Simulation summary

r2SCAN+U gives Ta₂MnSr₃O₉ (P-3m1, trigonal) a hole effective mass mh* in the (001) plane of 2.5 mₑ and a hole effective mass along c of 2.7 mₑ.

r²SCAN gives Nb₂RaXe₅F₂₂ (Fmmm, orthorhombic) a Bader partial charge averaged over Ra sites of 1.85 e, a Bader partial charge averaged over Nb sites of 3.16 e, a Bader partial charge averaged over Xe sites of 1.26 e and a Bader partial charge averaged over F sites of -0.66 e.

r²SCAN gives Ir₂NiCoLa₈ (Cmmm, orthorhombic) a formation energy of -0.36 eV per atom.

r²SCAN gives Y2Ga8Al (P4/mmm) a Drude plasma frequency of 5.57 eV, an rms electron group velocity at EF of 7.94 ×10⁵ m/s, a bulk resistivity × electron mean free path of 14.1 ×10⁻¹⁶ Ω m², a minimum plasma frequency of 5.40 eV, a maximum plasma frequency of 5.89 eV and a ρλ product along the best axis of 13.0 ×10⁻¹⁶ Ω m².

r2SCAN+rVV10 gives C₁₆H₃₈N₄O₄ (P-1, triclinic) a hole effective mass mh* at 4° from [010] of 18 mₑ.

r²SCAN predicts that Ti3W (Cmcm) has an ε2 at 0.5 eV excluding the intraband (Drude) term of 145, an ε2 at 0.75 eV excluding the intraband (Drude) term of 67, an ε2 at 1 eV excluding the intraband (Drude) term of 51, an ε2 at 1.25 eV excluding the intraband (Drude) term of 33, an ε2 at 1.5 eV excluding the intraband (Drude) term of 21 and an ε2 at 2 eV excluding the intraband (Drude) term of 15.

r2SCAN+U+rVV10 shifted to the HSE06 gap gives CrPbCs₂Br₆ (I4/mmm, tetragonal) a static refractive index n(0) of 2.02, an optical permittivity ε_opt of 4.09, a refractive index n (λ = 589 nm) of 2.22, a long-wavelength birefringence of 0.129, a Δn at 589 nm of 0.316 and a threshold energy for direct absorption of 1 per micrometer of 1.55 eV.

r²SCAN gives PtRh₄La₂Sb₃ (P-4m2, tetragonal) a Bader partial charge averaged over La sites of 1.58 e, a Bader partial charge averaged over Rh sites of -0.67 e, a Bader partial charge averaged over Pt sites of -0.82 e and a Bader partial charge averaged over Sb sites of 0.12 e.